DFT results

Mg2CdAs2 (space group Fdd2), carriers: both by HSE06 with spin-orbit coupling where it matters, averaged at 300 K, over all directions → mean hole mass in HSE06 0.54 mₑ